Calculated properties

Within DFT (r2SCAN), Sn at the (11-21)[1-100] symmetric tilt grain boundary of hcp Ru (one Ru atom replaced by solute per 0.84 nm² of GB, 1.9 Å from the boundary plane) (remark: this method missed its lab check) is found to have a ΔE_seg (bulk Ru substitutional reference, negative = exothermic segregation) of -0.31 eV.